Crystal & Space group & System & Method & Remark & Isotropic hyperfine coupling constant of ¹⁷⁷Hf [MHz] & ¹⁷⁷Hf anisotropic hyperfine parameter b (A∥ = a + 2b) [MHz] \\
\hline
monoclinic hafnium oxide & #14 & lanthanum substitutional on hafnium (LaHf), charge 0, spin 1/2, about C1 symmetry, nucleus: Hf with 7 O at 2.02 to 2.46 Å, 2.04 Å from the atom with the most spin & r2SCAN on HSE06 geometries & the isotropic part lacks core polarization & -19.0 & -0.82 \\